Within r²SCAN, tetragonal Rh₂CuZn₃ in #123 is found to have a width of hyperbolic range of 0.00 eV and a mean interband ε2 from 800 to 2500 nm of 25.
Within r2SCAN+rVV10, tetragonal Fr₂AgBr₅ in #107 is found to have an electron density of states mass of 6.7 m_e, an effective density of conduction states at 300 K of 4.4e+20 per cm³, a distance to the next conduction band of 3.59 eV, a hole mass of 2.2 m_e, a hole density of states mass of 5.1 m_e and an effective density of valence states at 300 K of 2.9e+20 per cm³.
tetragonal TlZrTaO₆ in #102 was studied in r²SCAN, where its electron mass (in the ab plane) equals 1.0 m_e and its electron mass (along c) equals 0.64 m_e.
orthorhombic K₇PaP₄ in #31 was studied in r2SCAN+rVV10, where its calculated least direct gap equals 1.41 eV and its calculated band gap with spin-orbit coupling equals 1.28 eV.
orthorhombic NiMnS₄ in #74 was studied in HSE, where its calculated least direct gap equals 0.35 eV.
Within r2SCAN+U+rVV10 shifted to the HSE06 gap, ZrTiI6 in C2/m is found to have a refractive index at 589 nm (along c) of 1.24, a refractive index at 589 nm (along a) of 2.47 and a refractive index at 589 nm (along b) of 2.52.
monoclinic Th₄GeTe₄ in #12 was studied in r2SCAN+rVV10, where its resistivity times mean free path along worst axis equals 109 ×10⁻¹⁶ Ω m².
tetragonal MgV₂O₄ in #88 was studied in r2SCAN+U, where its bulk modulus equals 176 GPa.
Within r²SCAN, orthorhombic Cu₈Zn₂Ga in #71 is found to have an interband ε2 (0.5 eV) of 80, an interband ε2 (0.75 eV) of 40, an interband ε2 (1 eV) of 19, an interband ε2 (1.25 eV) of 9.9, an interband ε2 (1.5 eV) of 6.2 and an interband ε2 (2 eV) of 4.5.
Within r²SCAN, trigonal Li₃PrSb₂ in #164 is found to have a permittivity at 633 nm (ε1) of 9.3 and a permittivity at 633 nm (ε2) of 14.
Within r2SCAN shifted to the HSE06 gap + SOC, trigonal Bi₃OBr₇ in #156 is found to have a refractive index at 589 nm (across c) of 2.76 and a refractive index at 589 nm (along c) of 2.59.
monoclinic Cu₂RhBr₆ in #12 was studied in r2SCAN+U+rVV10, where its formation energy equals -0.49 eV/atom.
Within r²SCAN, Sc2ZrIr in Pnma is found to have a volume of 21.7 Å³/atom.
La6SiP2Te3 in C2/m was studied in r2SCAN+rVV10, where its unscreened plasma energy of free electrons equals 3.23 eV, its least unscreened plasma energy over polarisations equals 2.74 eV, its lowest plasmon equals 14.25 eV, its sunlight absorbed by an opaque piece equals 68 %, its daylight through a 10 nm film equals 56 % and its width of hyperbolic range equals 0.00 eV.
Within r²SCAN, monoclinic Mg₁₆IrAl₁₂ in #8 is found to have a nearest neighbours (Ir–Al) of 2.55 Å, a nearest neighbours (Al–Al) of 2.63 Å, a nearest neighbours (Mg–Ir) of 2.76 Å and a nearest neighbours (Mg–Al) of 2.80 Å.
Within r²SCAN, Hf4CoP in P4/mcc is found to have a field gradient Vzz (Hf) of 8.11 ×10²¹ V/m², a field gradient's asymmetry (Hf) of 0.29, a quadrupole coupling size (Hf) of 661 MHz, a highest NQR line (Hf) of 140 MHz, a field gradient Vzz (Co) of -0.88 ×10²¹ V/m² and a field gradient's asymmetry (Co) of 0.00.